Computed values

Calculations on Rb4CuO4 [P-1, #2] with DFT (r2SCAN) yield a net spin moment of 0.00 μB/atom.
Calculations on Na3NbO4 (trisodium niobate) [P-43m, #215] with DFT (r2SCAN) yield a crystal density of 2.97 g/cm3, a ΔE vs. competing phases of 78 meV/atom and a cohesive energy of 4.99 eV per atom. In experiments on Na3NbO4 (cubic), the density is 3.83 g/cm³.
With DFT (r2SCAN), we obtain for Mn6PtGe [I422] an average volume per atom of 14.4 Å^3/atom.
With DFT (PBE), we obtain for TaSb2 (tantalum diantimonide) [C2/m, #12] a formation energy per atom of -0.14 eV per atom.
With DFT (r2SCAN), we obtain for HfMnAs [Pnma] a crystal density of 10.71 g/cm3, a ΔE vs. competing phases of 5 meV/atom, a cohesive energy of 4.92 eV per atom and a DOS at EF of 0.56 per eV per atom.
With hybrid DFT (HSE06), we obtain for PbPtF6 [R-3, #148] a theoretical band gap of 4.11 eV.
Calculations on the L12 TiIr3 (111) surface with DFT (r2SCAN) yield a surface formation energy of 2.72 J m⁻².
With DFT (r2SCAN), we obtain for TaBO4 (tantalum orthoborate) [I41/a, #88] a net spin moment of 0.00 μB/atom.
Calculations on Rb3AuO (rubidium auride oxide) [Cmcm, #63] with DFT (r2SCAN) yield a crystal density of 4.84 g/cm3, a ΔE vs. competing phases of 8 meV/atom and a cohesive energy of 2.46 eV per atom.
With r2SCAN+rVV10, we obtain for AgBi2AuS4 [C2/c] a net spin moment of 0.00 μB/atom.
With DFT (PBE), we obtain for K2CdTe2 [Ibam] an average volume per atom of 39.7 Å^3/atom.
With DFT (r2SCAN), we obtain for 1:2 ordered perovskite barium magnesium tantalum oxide an electronic dielectric permittivity εel (r2SCAN meta-GGA) of 4.25.
With r2SCAN+U, we obtain for Mn4O5(OH)3 [Pm, #6] a formation energy per atom of -1.69 eV per atom.
With hybrid DFT (HSE06), we obtain for Cu2CdCl4 [P-42m, #111] a theoretical band gap of 2.51 eV.
Calculations on AlCr(BO3)2 [R-3] with hybrid DFT (HSE06) yield a theoretical band gap of 5.02 eV.
Calculations on ZrCo3B2 [R-3m, #166] with DFT (PBE) yield a net spin moment of 0.00 μB/atom.
With r2SCAN+rVV10, we obtain for Al3AsO6 [P-3] a formation energy per atom of -2.85 eV per atom.
With r2SCAN+rVV10, we obtain for BePO3F [P21, #4] a ΔE vs. competing phases of 18 meV/atom.
Calculations on Rb3CrCl5 [C2/c] with r2SCAN+U (remark: the magnetic order is undecided) yield a site magnetic moment (max.) of 3.41 μB, a net magnetization of 0.17 T and a min(E_non-FM) − EFM of 0.0 meV per magnetic atom.
With r2SCAN+rVV10, we obtain for alpha-mercury(II) chromate an average volume per atom of 13.8 Å^3/atom.
With hybrid DFT (HSE06), we obtain for LiPbAcO4 [P4/nmm] a theoretical Eg^dir of 1.87 eV.
Calculations on ScInF6 [R-3, #148] with r2SCAN+U yield a net spin moment of 0.00 μB/atom.
With r2SCAN+U, we obtain for Ca2CoMnO5 [Ima2, #46] a formation energy per atom of -2.40 eV per atom.
Calculations on KNaO [P4/nmm, #129] with DFT (PBE) yield an average volume per atom of 17.2 Å^3/atom.
With DFT (r2SCAN), we obtain for Ir2O3 (diiridium trioxide) [Pbcn, #60] a crystal density of 13.65 g/cm3 and a cohesive energy of 5.06 eV per atom.
With r2SCANh, we obtain for LiCuMgS2 [P3m1, #156] a net spin moment of 0.00 μB/atom.
Calculations on Ag4MgSnTe4 [R-3m, #166] with HSEsol yield a formation energy per atom of -0.33 eV per atom.
Calculations on Na2Cd4S5 [R3m, #160] with r2SCANh yield a net spin moment of 0.00 μB/atom.
Calculations on K2ZnSiO4 [I-4, #82] with r2SCANh yield a net spin moment of 0.00 μB/atom.
Calculations on GdPtPb [P-62m, #189] with DFT (r2SCAN) yield a crystal density of 13.43 g/cm3, a ΔE vs. competing phases of -24 meV/atom, a cohesive energy of 5.11 eV per atom and a DOS at EF of 0.36 per eV per atom.
Calculations on Cs2LiVS4 [Fddd] with r2SCAN+rVV10 yield a formation energy per atom of -1.42 eV per atom.
Calculations on KYBe4N4 [I4/mcm, #140] with r2SCAN+rVV10 yield a modulus of rigidity of 59 GPa and a Young's modulus of elasticity of 148 GPa.